Computed values

| Compound | Space group | System | Theory | Remark | Result |
|---|---|---|---|---|---|
| MoW3S8 | Imm2 | V substituting for W (site 1 of 2), 1 in 6 | LDA | doubtful: it includes the strain energy of another functional's geometry | substitutional energy -0.28 eV |
| Li3PS2Se2 | P-421m | (100) surface, 15.4 Å film | LDA | - | conduction band minimum below the vacuum level 4.01 eV |